First-principles data

compound & case & method & remark & result \\
\hline
S segregant at the N-terminated Rh(111)/TiN(111) coincidence interface & solute coverage 1 atom per 1.00 nm², 16:13 coincidence cell, 13.9° rotation, TiN strained -0.4% and -0.4% & r2SCAN & not checked against measurements; an idealized interface, with no sites tried inside the TiN; the host has moments that may be an artifact & free-surface segregation energy from a substitutional site in bulk Rh (negative if bound) (solute on the Rh fracture surface) -3.52 eV \\
Si at the Σ7 (321)[-111] symmetric tilt grain boundary in fcc Rh & one solute atom per 0.81 nm² & r2SCAN & not checked against measurements; the host has moments that may be an artifact & free-surface segregation energy from a substitutional site in bulk Rh (negative if bound) (solute at its most stable site on either fracture surface) -1.11 eV \\